monoclinic Cu$_2$InScO$_4$ (P2/m)
functional: DFT (PBEsol)
lattice constant a: 5.648 Å
b-axis lattice constant: 3.248 Å
unit-cell parameter c: 5.997 Å

cubic Li$_2$AgAl (F-43m)
functional: PBE+D4
near-Fermi-level density of states (DOS, window half-width ≈ 0.2 eV): 0.321 states/eV per atom
average electron speed at the Fermi level: 9.978 10⁵ m/s

Co2Cu3 (Immm), (001) surface, 12.2 Å film
functional: DFT (PBEsol)
surface energy σ: 2.01 J/m^2

(11-20)-oriented trigonal CdZnO$_2$ surface (P3m1), thickness t = 10.1 Å
functional: DFT-LDA
remark: doubtful: it includes the strain energy of another functional's geometry
surface energy σ: 1.05 J/m^2

K5NaMnCl8 (Immm)
functional: HSE06 hybrid DFT
net magnetic moment μ: 0.33 Bohr magnetons per atom

rhombohedral Al$_5$PAs$_3$Sb (R3m)
functional: DFT-LDA
lattice constant a: 4.028 Å
unit-cell parameter c: 49.45 Å
calculated density: 3.673 g/cm³
mean nearest-neighbour distance: 2.439 Å
shortest interatomic distance: 2.362 Å

monoclinic Si$_2$GeO$_6$ (C2), B-for-Si substitution, site fraction 1/8
functional: r2SCAN meta-GGA
theoretical widest band gap in the vicinity of the Fermi level: 4.690 eV
theoretical energy gap between occupied and unoccupied states: 0.222 eV

triclinic Hf$_3$ZrO$_8$ (P1), neutral Hf monovacancy (site 1 of 3), 36-atom supercell
functional: DFT (PBEsol)
remark: doubtful
M$_{tot}$ per cell: 0.005 μB
maximum local spin moment: 0.002 μB

cubic FeCoAl$_2$ (Fm-3m)
functional: DFT (PBE)
remark: doubtful
near-Fermi-level density of states (DOS, window half-width ≈ 0.4 eV): 0.718 states/eV per atom

TiSnS$_4$, (110) film, slab thickness of about 8 Å, surface indexed in the ordered cell
functional: r2SCAN meta-GGA
electron affinity: 5.45 eV

(11-20)-oriented rhombohedral GaAl$_3$AsSb$_3$ surface (R3m), thickness t = 8.6 Å
functional: DFT-LDA
electron affinity: 4.12 eV

trigonal Ti$_2$InN$_3$ (P-3m1), O-for-N substitution (next to 3 In and 3 Ti), site fraction 1/12
functional: MACE-MPA-0 (machine-learned potential)
substitutional energy: -2.40 eV